DFT results

GaBPAs (P3m1) | DFT-PBEsol | lowest q = 0 optical phonon frequency ν_opt (minus sign if imaginary) 96.22 cm⁻¹
Co2Pd (P-3m1, no. 164) | PET-OMat-S (machine-learned potential) | lowest q = 0 optical phonon frequency ν_opt (minus sign if imaginary) 89.88 cm⁻¹
Na3LiO2 (R-3m, no. 166) | SevenNet-l3i5 (machine-learned potential) | lowest q = 0 optical phonon frequency ν_opt (minus sign if imaginary) -86.28 cm⁻¹
NbGe2 (I4/mmm, no. 139) | PET-OMAD-S (machine-learned potential) | lowest q = 0 optical phonon frequency ν_opt (minus sign if imaginary) 160.4 cm⁻¹
Li3Co2ZnO6 (C2/m) | SevenNet-0 (machine-learned potential) | lowest q = 0 optical phonon frequency ν_opt (minus sign if imaginary) 22.30 cm⁻¹
SiGe (Amm2, no. 38), +1.2% (100) biaxial strain | DFT-PBE | lowest q = 0 optical phonon frequency ν_opt (minus sign if imaginary) 77.33 cm⁻¹
CuNiGe2 (Pnnm, no. 58) | PET-OMat-S (machine-learned potential) | lowest q = 0 optical phonon frequency ν_opt (minus sign if imaginary) 54.07 cm⁻¹
cubic ReO3 | PET-OMat-S (machine-learned potential) | lowest q = 0 optical phonon frequency ν_opt (minus sign if imaginary) 349.9 cm⁻¹
orthorhombic MgGeN2 (Pna21, no. 33) | DFT-PBEsol | lowest q = 0 optical phonon frequency ν_opt (minus sign if imaginary) 159.9 cm⁻¹ | ε∞ (isotropic average) 4.993 | polarization-averaged long-wavelength refractive index 2.235
PbSiAs2 (R3m, no. 160), -1.5% (0001) biaxial strain | PBE+D3(BJ) | lowest q = 0 optical phonon frequency ν_opt (minus sign if imaginary) 38.96 cm⁻¹
ScInO3 (R3c) | MACE-MPA-0 (machine-learned potential) | lowest q = 0 optical phonon frequency ν_opt (minus sign if imaginary) 135.2 cm⁻¹
PbCoAg2 (Fm-3m, no. 225) | PET-OMat-S (machine-learned potential) (remark: not the ground state) | lowest q = 0 optical phonon frequency ν_opt (minus sign if imaginary) 79.87 cm⁻¹
YBO3 (Pm-3m, no. 221) | MACE-MPA-0 (machine-learned potential) | lowest q = 0 optical phonon frequency ν_opt (minus sign if imaginary) -654.1 cm⁻¹
Cd2ZnTe3 (I-4m2), -2% uniaxial strain along [001] | PET-OMAD-S+D3(BJ) (machine-learned potential) | lowest q = 0 optical phonon frequency ν_opt (minus sign if imaginary) 32.76 cm⁻¹
ZrAsBr, isolated sheet, under an in-plane biaxial strain of +1% | PET-MAD-S 1.6 (machine-learned potential) | lowest q = 0 optical phonon frequency ν_opt (minus sign if imaginary) 91.47 cm⁻¹
Al2NP (P3m1), -1.2% biaxial strain in the (0001) plane | DFT-PBE | lowest q = 0 optical phonon frequency ν_opt (minus sign if imaginary) 144.8 cm⁻¹
Al4PN3 (P-43m, no. 215) | DFT-PBE | lowest q = 0 optical phonon frequency ν_opt (minus sign if imaginary) 239.5 cm⁻¹
SnPbO2 (P4mm, no. 99), uniaxial strain ∥ [001]: +1% | PBE+D3(BJ) | lowest q = 0 optical phonon frequency ν_opt (minus sign if imaginary) 96.77 cm⁻¹
Ni2CoGe6 (I4/mmm, no. 139) | SevenNet-0 (machine-learned potential) | lowest q = 0 optical phonon frequency ν_opt (minus sign if imaginary) 58.94 cm⁻¹
Ca2Sc2CAs2 (P-6m2) | DFT-PBEsol | lowest q = 0 optical phonon frequency ν_opt (minus sign if imaginary) 77.15 cm⁻¹
WTi (P21/m, no. 11) | EAM (force field) | lowest q = 0 optical phonon frequency ν_opt (minus sign if imaginary) 98.24 cm⁻¹
tetragonal WO3 (P4/nmm, no. 129), -1.5% (110) biaxial strain | DFT-PBEsol | lowest q = 0 optical phonon frequency ν_opt (minus sign if imaginary) -218.1 cm⁻¹
MgCdS2 (P3m1), at 8 GPa | DFT (LDA) | lowest q = 0 optical phonon frequency ν_opt (minus sign if imaginary) 36.48 cm⁻¹
SrB2SnO6 (R-3), on the lattice of CaB2SnO6 | DFT-PBE | lowest q = 0 optical phonon frequency ν_opt (minus sign if imaginary) 118.5 cm⁻¹ | ε∞ (isotropic average) 3.220 | polarization-averaged long-wavelength refractive index 1.794 | birefringence Δn (ne − no) -0.137